Compound, System, Theory, Remark, Result
non-crystalline In-Zn oxide of metal composition In:Zn = 2:1, "O atom (neighbours In at 2.07 Å (which has 5 O), In at 2.08 Å (6 O), In at 2.14 Å (6 O), Zn at 2.20 Å (5 O)), pristine structure from quench run 8, 1 eV line broadening, absolute energy scale set by the measured peak of ZnO", LAK with a full core hole on r²SCAN geometries, not checked against measurements; a learned potential made the glass, "O K-edge XANES peak height (absolute cross section, peak 1 of 3) 0.89 Mb; X-ray absorption cross-section σ at the 2nd of 3 O K-edge peaks 0.78 Mb; O K-edge absorption cross section at the 3rd of 3 peaks 0.81 Mb"
parallel heterobilayer of MgBr2 on SnSe2 with AbC BcA stacking, "atomic planes listed from the bottom, A/B/C for anions, layers strained to share one in-plane unit cell", rev-vdW-DF2 with spin-orbit coupling, not checked against measurements, zone-center VBM energy with the top-side vacuum level set to zero -5.967 eV; layer-projected weight of the valence band maximum (VBM) on layer 1 from the bottom 100 %; layer-projected weight of the valence band maximum (VBM) on layer 2 from the bottom 0.00 %; conduction band minimum at M relative to the top vacuum level -5.339 eV; wavefunction weight on layer 1 from the bottom at the conduction band edge Ec 99 %; wavefunction weight on layer 2 from the bottom at the conduction band edge Ec 1 %
hydroxylated α-Al2O3(0001) slab bearing 15.3 bridging OH per square nanometer of surface, "band of the Al-O stretch of OH bonded to two Al (the higher in wavenumber of 2 such; 3 modes per cell) at the reacting site after the step O-H* + Hf(MeCp)2Me(OMe) → O-Hf(MeCp)2(OMe)* + CH4, cell area 1.4 nm²", r²SCAN+rVV10, such values missed their lab check in r2SCAN+rVV10; the product may have lower forms, intensity-weighted band centre (harmonic) 720 1/cm
the reaction HfNF* → HfN* + F* on Hf/N-terminated HfN(100), -, optB88-vdW//rev-vdW-DF2, the same calculation in rev-vdW-DF2 missed its lab check, activation energy from the adsorbed reactant 1.10 eV